Computed values

TiMnAu6 [C2/m, #12] | HSE06 | net spin moment 0.70 Bohr magnetons per atom